Computed values

At the DFT (PBEsol) level, iron on the nickel site (FeNi) (site 1 of 3) in Ni7Co in P-6m2 (1 in 21) shows an electronic density of states near the Fermi level (within about 0.4 eV) of 1.370 states/eV per atom, a spin polarization near the Fermi level of -69.54 %, a cell spin magnetic moment of 21 μ_B and a max. atomic spin moment m_s of 2.763 μ_B.

At the HSE06 hybrid DFT level, PdBi2 in Fm-3m shows an electronic density of states near the Fermi level (within about 0.4 eV) of 0.334 states/eV per atom.

According to HSE06 hybrid DFT, Ga4InAs3Sb2 in R3m has an electronic density of states near the Fermi level (within about 0.4 eV) of 0.023 states/eV per atom.

According to HSE06 hybrid DFT, scandium on the niobium site (ScNb) in MoW6Nb in P4/mmm (1 in 4) has an electronic density of states near the Fermi level (within about 0.4 eV) of 0.328 states/eV per atom.

At the HSE06 hybrid DFT level, a neutral vacant phosphorus site (VP) (5-fold site) in Cu4La3P4O2 in I4/mmm (26-atom cell) shows an electronic density of states near the Fermi level (within about 0.4 eV) of 0.173 states/eV per atom.

At the HSE06 hybrid DFT level, Ru substituting for Hf (15-fold site) in Hf5Ge3 in P63/mcm (1 in 20) shows an electronic density of states near the Fermi level (within about 0.4 eV) of 0.398 states/eV per atom.

According to DFT (PBEsol), Ni substituting for Pd (next to 2 Mg and 10 Pd) in MgPd5 in R32 (1 in 20) has an electronic density of states near the Fermi level (within about 0.4 eV) of 1.250 states/eV per atom, a spin polarization near the Fermi level of -9.97 %, a cell spin magnetic moment of 1.725 μ_B and a max. atomic spin moment m_s of 0.661 μ_B.

At the r2SCAN meta-GGA level, In6Zr in Fm-3m shows an electronic density of states near the Fermi level (within about 0.4 eV) of 0.517 states/eV per atom.

According to DFT (PBEsol), Hg substituting for Au in L10 AuCu in P4/mmm (1 in 16) has an electronic density of states near the Fermi level (within about 0.4 eV) of 0.288 states/eV per atom.

According to DFT-LDA, magnesium on the silver site (MgAg) (site 2 of 4) in Cu5Ag4 in P3m1 (25% Mg) has an electronic density of states near the Fermi level (within about 0.4 eV) of 0.287 states/eV per atom.

According to MS-PBEl, a neutral vacant magnesium site (VMg) in PdPt4MgSb in P4/mmm (28-atom cell) has an electronic density of states near the Fermi level (within about 0.4 eV) of 0.568 states/eV per atom.

According to AM05, Ru8Cr in I4/mmm has an electronic density of states near the Fermi level (within about 0.4 eV) of 1.151 states/eV per atom.

At the r2SCAN+rVV10 level, MnBa3N3 in P63/m shows an electronic density of states near the Fermi level (within about 0.4 eV) of 0.394 states/eV per atom, a spin polarization near the Fermi level of 56.19 % and a max. atomic spin moment m_s of 1.213 μ_B.

According to SOGGA, boron on the carbon site (BC) (next to 3 Ni and 6 Ti) in NiTiC in P-62m (1 in 9) has an electronic density of states near the Fermi level (within about 0.4 eV) of 0.604 states/eV per atom.

According to DFT-LDA, zinc on the gallium site (ZnGa) (5-fold site) in Ga3AgPt4Ca2 in P-4m2 (1 in 12) has an electronic density of states near the Fermi level (within about 0.4 eV) of 0.364 states/eV per atom.

According to r2SCAN meta-GGA, lead on the iron site (PbFe) (4-fold site) in magnetite (ferrosoferric oxide) in Fd-3m (16.7% Pb) has an electronic density of states near the Fermi level (within about 0.4 eV) of 0.538 states/eV per atom, a spin polarization near the Fermi level of -76.98 %, a cell spin magnetic moment of 22.8 μ_B and a max. atomic spin moment m_s of 3.917 μ_B.

At the DFT (PBEsol) level, a neutral tantalum self-interstitial (Ta_i) in MoTaHf2Si2 in Pmc21 (24-atom cell) shows an electronic density of states near the Fermi level (within about 0.4 eV) of 0.380 states/eV per atom.

According to DFT (PBEsol), Cu3Sr2Se2O2 in I4/mmm (remark: doubtful: a missing or small moment may come from starting with too little spin, or none) has an electronic density of states near the Fermi level (within about 0.4 eV) of 0.266 states/eV per atom.

According to DFT (PBEsol), CuNi3 in Pmm2 has an electronic density of states near the Fermi level (within about 0.4 eV) of 1.458 states/eV per atom, a spin polarization near the Fermi level of -53.64 % and a max. atomic spin moment m_s of 0.555 μ_B.

According to vdW-DF-C09, Mn substituting for Co (next to 2 Co, 4 Cr and 6 Hf) in HfCrCo in Amm2 (1 in 12) has an electronic density of states near the Fermi level (within about 0.4 eV) of 1.105 states/eV per atom.

According to optPBE-vdW, a neutral vacant yttrium site (VY) in CuYSi in P4/nmm (24-atom cell) has an electronic density of states near the Fermi level (within about 0.4 eV) of 0.432 states/eV per atom.

At the MGGAC level, AgLa2Sr in P4mm shows an electronic density of states near the Fermi level (within about 0.4 eV) of 1.166 states/eV per atom.

According to HSE06 hybrid DFT, Re substituting for Nb in A15 Nb3Ge in Pm-3n (1 in 24) (remark: doubtful: the cells may differ in a second way, such as a distortion that only some of them made, so their differences needn't come from the stated change) has an electronic density of states near the Fermi level (within about 0.4 eV) of 0.739 states/eV per atom.

According to r2SCAN-L, neutral calcium on the strontium site (CaSr) in Ir2CaSrSi2 in P4mm (24-atom cell) has an electronic density of states near the Fermi level (within about 0.4 eV) of 0.463 states/eV per atom.

At the DFT (PBEsol) level, a neutral vacant selenium site (VSe) (4-fold site) in InCo4Se8 in F-43m (26-atom cell) shows an electronic density of states near the Fermi level (within about 0.4 eV) of 0.647 states/eV per atom.

According to DFT (PBEsol), In substituting for Ge in SrMn2Ge2 in I4/mmm (1 in 10) (remark: doubtful: it relaxed to a cell whose proportions differ from the given one's by over 8%) has an electronic density of states near the Fermi level (within about 0.4 eV) of 0.615 states/eV per atom, a spin polarization near the Fermi level of -33.09 %, a cell spin magnetic moment of 21.62 μ_B and a max. atomic spin moment m_s of 2.414 μ_B.

At the DFT-LDA level, Ag3SiTe4 in Pmn21 shows an electronic density of states near the Fermi level (within about 0.4 eV) of 0.540 states/eV per atom.

According to GAM, platinum on the ruthenium site (PtRu) (13-fold site) in Ru3MoSi2 in P4/mmm (1 in 12) has an electronic density of states near the Fermi level (within about 0.4 eV) of 0.414 states/eV per atom.

At the HSE12 level, aluminum on the iron site (AlFe) in Ni3PtCo3Fe in R-3m (1 in 4) shows an electronic density of states near the Fermi level (within about 0.4 eV) of 0.248 states/eV per atom, a spin polarization near the Fermi level of -24.47 %, a cell spin magnetic moment of 45.02 μ_B and a max. atomic spin moment m_s of 3.442 μ_B.

At the r2SCAN meta-GGA level, the In3Ir(100) surface in Pnma (7.5 Å film) shows an electronic density of states near the Fermi level (within about 0.4 eV) of 0.444 states/eV per atom.

At the HSE06 hybrid DFT level, a neutral vacant tantalum site (VTa) (next to 7 Al, 5 Ni and 2 Ta) in Al6Ni3NbTa2 in Cm (36-atom cell) shows an electronic density of states near the Fermi level (within about 0.4 eV) of 0.451 states/eV per atom.

According to HSE06 hybrid DFT, InAu2IrSc4 in C2/m has an electronic density of states near the Fermi level (within about 0.4 eV) of 0.460 states/eV per atom.